| formula | symmetry | functional | result |
|---|---|---|---|
| rhombohedral Mg4NiPd3 | R-3m | r2SCAN | mean Mg Bader volume 5.5 Å^3; mean Ni Bader volume 21.5 Å^3; mean Pd Bader volume 26.1 Å^3 |
| orthorhombic V12MnGa3 | Pmmm | r2SCAN | mean V Bader volume 12.1 Å^3; mean Mn Bader volume 15.9 Å^3; mean Ga Bader volume 17.1 Å^3 |
| tetragonal ordered Ga0.75Al0.25P | I-42m | r2SCAN | mean Ga Bader volume 14.8 Å^3; mean Al Bader volume 6.3 Å^3; mean P Bader volume 28.0 Å^3 |
| triclinic Rb2KHgF6 | P-1 | r2SCAN | mean Rb Bader volume 27.3 Å^3; mean K Bader volume 18.6 Å^3; mean Hg Bader volume 15.8 Å^3; mean F Bader volume 17.2 Å^3 |
| La5PS4 | I4/mmm | r2SCAN+rVV10 | mean La Bader volume 22.5 Å^3; mean P Bader volume 31.0 Å^3; mean S Bader volume 28.4 Å^3 |
| orthorhombic NiPd2S2 | Ibam | r2SCAN | mean Ni Bader volume 9.8 Å^3; mean Pd Bader volume 15.2 Å^3; mean S Bader volume 16.1 Å^3 |
| orthorhombic YCr2SiC | Cmcm | r2SCAN | mean Y Bader volume 14.3 Å^3; mean Cr Bader volume 12.2 Å^3; mean Si Bader volume 20.3 Å^3; mean C Bader volume 15.2 Å^3 |
| trigonal Rb3Na2ScF9 | P-3m1 | r2SCAN | mean Rb Bader volume 24.7 Å^3; mean Na Bader volume 7.5 Å^3; mean Sc Bader volume 7.9 Å^3; mean F Bader volume 16.0 Å^3 |
| MnAgAu6 | Amm2 | r2SCAN | mean Mn Bader volume 11.7 Å^3; mean Ag Bader volume 15.8 Å^3; mean Au Bader volume 18.5 Å^3 |
| cubic MoMn2Co | Fm-3m | r2SCAN | mean Mo Bader volume 15.5 Å^3; mean Mn Bader volume 11.3 Å^3; mean Co Bader volume 12.9 Å^3 |
| orthorhombic LaMg4Co | Pmma | r2SCAN | mean La Bader volume 28.6 Å^3; mean Mg Bader volume 14.3 Å^3; mean Co Bader volume 46.9 Å^3 |
| Ti5FeSb2 | I4/mcm | r2SCAN | mean Ti Bader volume 12.4 Å^3; mean Fe Bader volume 19.2 Å^3; mean Sb Bader volume 28.9 Å^3 |
| Nb6MoRh | Pm-3 | r2SCAN | mean Nb Bader volume 16.1 Å^3; mean Mo Bader volume 20.6 Å^3; mean Rh Bader volume 21.8 Å^3 |
| Ti2Al | Cmcm | r2SCAN | mean Ti Bader volume 14.4 Å^3; mean Al Bader volume 21.1 Å^3 |
| rhombohedral BaAg2Au | R3m | r2SCAN | mean Ba Bader volume 29.0 Å^3; mean Ag Bader volume 24.6 Å^3; mean Au Bader volume 29.3 Å^3 |
| tetragonal FeRh2 | I41/amd | r2SCAN | mean Fe Bader volume 10.3 Å^3; mean Rh Bader volume 14.9 Å^3 |
| α-Cu2As2O7 | - | r2SCAN | mean Cu Bader volume 10.4 Å^3; mean As Bader volume 7.7 Å^3; mean O Bader volume 14.6 Å^3 |
| trigonal Ac(OH)S | P3m1 | r2SCAN | mean Ac Bader volume 23.1 Å^3; mean O Bader volume 13.4 Å^3; mean H Bader volume 2.4 Å^3; mean S Bader volume 31.4 Å^3 |
| rhombohedral Ca3Ni2PdPt6 | R-3m | r2SCAN | mean Ca Bader volume 13.0 Å^3; mean Ni Bader volume 12.2 Å^3; mean Pd Bader volume 19.4 Å^3; mean Pt Bader volume 21.3 Å^3 |
| hexagonal ErZnIn | P63/mmc | r2SCAN | mean Er Bader volume 17.8 Å^3; mean Zn Bader volume 20.1 Å^3; mean In Bader volume 27.7 Å^3 |
| monoclinic La8Co3Au2 | C2/m | r2SCAN | mean La Bader volume 30.4 Å^3; mean Co Bader volume 25.2 Å^3; mean Au Bader volume 43.7 Å^3 |
| hexagonal Gd3CuAl3Ge2 | P-62m | r2SCAN | mean Gd Bader volume 18.2 Å^3; mean Cu Bader volume 21.3 Å^3; mean Al Bader volume 15.9 Å^3; mean Ge Bader volume 28.4 Å^3 |
| monoclinic Na2YScS4 | P2/m | r2SCAN | mean Na Bader volume 9.2 Å^3; mean Y Bader volume 14.0 Å^3; mean Sc Bader volume 10.4 Å^3; mean S Bader volume 32.1 Å^3 |
| Y2Ga5 | C2/m | r2SCAN | mean Y Bader volume 16.9 Å^3; mean Ga Bader volume 21.4 Å^3 |